LiTiCoSn (F-43m)
functional: r2SCAN+rVV10
conduction-band density of states effective mass: 8.78 m₀
m*e along the lightest axis: 3.81 m₀
maximum directional electron effective mass: 3.81 m₀
splitting between the lowest and next conduction bands at the conduction band minimum: 0.29 eV
hole density-of-states effective mass: 6.03 m₀
effective hole mass mh* along the direction of smallest mass: 1.43 m₀

Bi₃InS₆ (bismuth indium sulfide) (R3m, rhombohedral)
functional: r2SCAN+rVV10
conduction-band density of states effective mass: 0.43 m₀
m*e along the lightest axis: 0.18 m₀
maximum directional electron effective mass: 13.23 m₀
splitting between the lowest and next conduction bands at the conduction band minimum: 0.24 eV
hole density-of-states effective mass: 1.05 m₀
effective hole mass mh* along the direction of smallest mass: 0.96 m₀

MgGe₃Te₄ (R3m, rhombohedral)
functional: r2SCAN+rVV10
conduction-band density of states effective mass: 0.32 m₀
m*e along the lightest axis: 0.12 m₀
maximum directional electron effective mass: 0.25 m₀
splitting between the lowest and next conduction bands at the conduction band minimum: 0.00 eV
hole density-of-states effective mass: 0.21 m₀
effective hole mass mh* along the direction of smallest mass: 0.09 m₀

Li₅ReO₆ (lithium rhenium oxide) (P3₁12, trigonal)
functional: DFT-r2SCAN
conduction-band density of states effective mass: 4.92 m₀
m*e along the lightest axis: 1.92 m₀
maximum directional electron effective mass: 14.2 m₀
splitting between the lowest and next conduction bands at the conduction band minimum: 0.15 eV
hole density-of-states effective mass: 8.26 m₀
effective hole mass mh* along the direction of smallest mass: 4.25 m₀

Ca3GeSe4 (Pmn21)
functional: r2SCAN+rVV10
conduction-band density of states effective mass: 0.39 m₀
m*e along the lightest axis: 0.18 m₀
maximum directional electron effective mass: 1.04 m₀
splitting between the lowest and next conduction bands at the conduction band minimum: 0.24 eV
hole density-of-states effective mass: 0.25 m₀
effective hole mass mh* along the direction of smallest mass: 0.22 m₀

Ba2ZnTeO6 (Fm-3m)
functional: DFT-r2SCAN
conduction-band density of states effective mass: 0.24 m₀
m*e along the lightest axis: 0.25 m₀
maximum directional electron effective mass: 0.25 m₀
splitting between the lowest and next conduction bands at the conduction band minimum: 4.21 eV
hole density-of-states effective mass: 7.15 m₀
effective hole mass mh* along the direction of smallest mass: 2.21 m₀

AgCdScI₆ (silver cadmium scandium iodide) (P1, triclinic)
functional: r2SCAN+rVV10
conduction-band density of states effective mass: 3.81 m₀
m*e along the lightest axis: 1.22 m₀
maximum directional electron effective mass: 6.24 m₀
splitting between the lowest and next conduction bands at the conduction band minimum: 0.34 eV
hole density-of-states effective mass: 2.49 m₀
effective hole mass mh* along the direction of smallest mass: 0.76 m₀

InPS₄ (I4̄, tetragonal)
functional: DFT-r2SCAN
conduction-band density of states effective mass: 0.48 m₀
r2SCAN conduction-band effective mass in the lightest direction: 0.46 m₀
maximum directional electron effective mass: 0.61 m₀
splitting between the lowest and next conduction bands at the conduction band minimum: 0.63 eV
hole density-of-states effective mass: 1.63 m₀
effective hole mass mh* along the direction of smallest mass: 0.75 m₀

BaAg₂Se₂ (barium silver selenide) (P3̄m1, trigonal)
functional: r2SCAN+rVV10
conduction-band density of states effective mass: 0.16 m₀
m*e along the lightest axis: 0.15 m₀
maximum directional electron effective mass: 0.19 m₀
splitting between the lowest and next conduction bands at the conduction band minimum: 1.52 eV
hole density-of-states effective mass: 1.20 m₀
effective hole mass mh* along the direction of smallest mass: 0.53 m₀

ScCr2Ga (Fm-3m)
functional: r2SCAN+rVV10
conduction-band density of states effective mass: 2.64 m₀
m*e along the lightest axis: 0.71 m₀
maximum directional electron effective mass: 0.71 m₀
splitting between the lowest and next conduction bands at the conduction band minimum: 0.64 eV
hole density-of-states effective mass: 1.62 m₀
effective hole mass mh* along the direction of smallest mass: 0.81 m₀

Ba₂BiNbO₆ (barium bismuth niobium oxide) (R3̄, rhombohedral)
functional: DFT-r2SCAN
conduction-band density of states effective mass: 1.39 m₀
m*e along the lightest axis: 0.61 m₀
maximum directional electron effective mass: 0.64 m₀
splitting between the lowest and next conduction bands at the conduction band minimum: 0.36 eV
hole density-of-states effective mass: 0.73 m₀
effective hole mass mh* along the direction of smallest mass: 0.39 m₀

Tl₄V₂O₇ (thallium vanadium oxide) (R3̄m, rhombohedral)
functional: r2SCAN+rVV10
conduction-band density of states effective mass: 2.49 m₀
m*e along the lightest axis: 0.80 m₀
splitting between the lowest and next conduction bands at the conduction band minimum: 0.38 eV
hole density-of-states effective mass: 0.93 m₀
effective hole mass mh* along the direction of smallest mass: 0.57 m₀
hole effective mass in the heaviest direction: 6.26 m₀

Li₂BeSiTe₄ (I4̄, tetragonal)
functional: DFT-r2SCAN
conduction-band density of states effective mass: 0.65 m₀
m*e along the lightest axis: 0.51 m₀
maximum directional electron effective mass: 0.79 m₀
splitting between the lowest and next conduction bands at the conduction band minimum: 1.09 eV
hole density-of-states effective mass: 0.51 m₀
effective hole mass mh* along the direction of smallest mass: 0.43 m₀

orthorhombic BaCu₂Se₂
functional: r2SCAN+rVV10
conduction-band density of states effective mass: 0.51 m₀
m*e along the lightest axis: 0.21 m₀
maximum directional electron effective mass: 1.73 m₀
splitting between the lowest and next conduction bands at the conduction band minimum: 0.15 eV
hole density-of-states effective mass: 0.77 m₀
effective hole mass mh* along the direction of smallest mass: 0.27 m₀

NaCaI₃ (sodium calcium iodide) (Pnma, orthorhombic)
functional: r2SCAN+rVV10
conduction-band density of states effective mass: 1.24 m₀
m*e along the lightest axis: 0.67 m₀
maximum directional electron effective mass: 1.26 m₀
splitting between the lowest and next conduction bands at the conduction band minimum: 0.00 eV
hole density-of-states effective mass: 1.69 m₀
effective hole mass mh* along the direction of smallest mass: 0.56 m₀

ZnIn₂ZrS₅ (zinc indium zirconium sulfide) (P3m1, trigonal)
functional: r2SCAN+rVV10
conduction-band density of states effective mass: 3.47 m₀
m*e along the lightest axis: 0.66 m₀
splitting between the lowest and next conduction bands at the conduction band minimum: 1.71 eV
hole density-of-states effective mass: 1.75 m₀
effective hole mass mh* along the direction of smallest mass: 0.48 m₀
energy separation to the next band at the valence band maximum: 0.00 eV